Formula  Space group  Method  Bulk modulus [GPa]
Li2(N3)Cl  C222  DFT-PBE  13
Cs2AuBrCl6  C2/m  r2SCAN+rVV10  14
SrBeSi  P-6m2  DFT-r2SCAN  59
vanadium chromium nitride (VCr3N)  P4/mmm  DFT-r2SCAN  159
intermetallic Tb3NiAl5  P-62m  DFT-r2SCAN  87
V6GeSe  Pm-3  DFT-PBE  186
Zr2CN  R-3m  DFT-PBE  237
intermetallic Mg2Pd  Fm-3m  DFT-PBE  57